Calculated properties

formula	case	method	remark	As 3d binding energy shift with respect to the pristine bulk [eV]	initial-state As 3d binding-energy shift with respect to the pristine crystal [eV]	ΔE$_B$(As 3d) due to final-state effects (vs. the pristine host) [eV]
GaAs (gallium monoarsenide)	substitutional B on the Ga site complexed with interstitial H, charge -1, atom: As with 3 Ga at 2.41 to 2.42 Å, 2.2 Å from the defect	r²SCAN ΔSCF	such values missed their lab check; one k-point can split like atoms by about 0.3 eV	-0.93	-0.94	0.01